Calculated properties

Q: What does r²SCAN+rVV10 give for Ca-Ti co-doped wurtzite GaN with 25% Ca and 25% Ti on the cation sites (stress-free, one quasi-random Ga24Ca12Ti12N48 cell)?
A: The cell volume per cation is 25.77 Å³, the axial ratio is 1.554 and the average internal structural parameter u is 0.3905.

Task: estimate the r²SCAN+rVV10 result for Co-doped polar orthorhombic ZrO2 (Pca2₁) with Co on 6.25% of cation sites and charge-compensating vacancies on 3.12% of O sites (stress-free, one quasi-random Zr30Co2O62 cell, uniform polarization reversal with oxygen crossing the cation planes, through Pbcm).
Answer: cell volume per cation at the saddle point 33.20 Å³ and theoretical bandgap energy (at the transition state) 1.89 eV